Calculated properties

- NiBr2 [R-3m], sheet, 1 layer: LDA electron affinity 5.56 eV
- ordered Si₀.₇₅Ge₀.₂₅ [P4̄m2, No. 115]: PBEsol (remark: doubtful) energy of mixing from Si and Ge in the Fd-3m structure 14.03 meV/atom